DFT results

formula  space group  theory  result
triclinic CoTi3Sn2P6O24  P1, no. 1  r2SCAN+U  other spins edge below the valence band top 0.44 eV; other spins edge above the conduction band bottom 0.00 eV
cubic InPd2Er  Fm-3m, no. 225  r2SCAN  wavelength (dip in reflectance) 440 nm; reflectance (dip in reflectance) 21 %
rhombohedral La2Cs3Br9  R-3c, no. 167  r2SCAN+rVV10  electrons per atom (filled shells, Cs 5p) 6.0; band centre from the valence band top (filled shells, Cs 5p) -6.57 eV; electrons per atom (filled shells, La 5d) 1.7; electrons per atom (filled shells, La 4f) 0.2; band centre from the valence band top (filled shells, La 4f) -0.75 eV; electrons per atom (filled shells, Br 4p) 5.5
tetragonal Zn5MgY4  P4/mmm, no. 123  r2SCAN  field gradient Vzz (Mg) -0.87 ×10²¹ V/m²; field gradient's asymmetry (Mg) 0.00; quadrupole coupling size (Mg) 4.16 MHz; highest NQR line (Mg) 1.25 MHz
orthorhombic Ga3Pd4La2  Cmce, no. 64  r2SCAN  states at the Fermi level 0.64 per eV per atom
tetragonal Al2TaSc  P4/mmm, no. 123  r2SCAN  states at Fermi level with spin-orbit coupling 0.37 per eV per atom; cohesive energy with spin-orbit coupling 5.04 eV/atom
LaTeO4F  C2/m  r2SCAN  elastic constant (C44) 1.0 GPa; elastic constant (C55) 22.4 GPa; elastic constant (C66) 5.7 GPa; elastic constant (C15) 15.5 GPa; elastic constant (C25) 1.7 GPa; elastic constant (C35) 9.6 GPa
orthorhombic SnScAuS3  Cmcm, no. 63  r2SCAN  nearest neighbours (Au–S) 2.34 Å; nearest neighbours (Sc–S) 2.60 Å; nearest neighbours (Sn–S) 2.67 Å
orthorhombic BiCa2Na3O6  Fddd, no. 70  r2SCAN  quadrupole coupling size (Bi) 28.8 MHz; highest NQR line (Bi) 4.43 MHz
monoclinic V3Sb2  C2/m, no. 12  r2SCAN  nearest neighbours (V–V) 2.63 Å; nearest neighbours (V–Sb) 2.74 Å
monoclinic NaBrO4·H2O  C2/c, no. 15  HSE06  calculated band gap 5.67 eV
monoclinic Cd2P6O17  P21/c, no. 14  r2SCAN  distance to the next valence band 0.00 eV